DFT results

1. adsorbate-free Cu(111), surface Cu atom (bonded to 9 Cu, and to P of the adsorbate; 0.1 Å above the adsorbate-free surface's top heavy atom) beside intact adsorbed PCl3, coverage 1.14 per nm²: r²SCAN on r²SCAN+rVV10 geometries (remark: at best metastable, as a reacted form is lower) ground-state Bader charge of Cu -0.02 e, Bader charge on Cu in the core-hole state, including the charge of the hole 0.47 e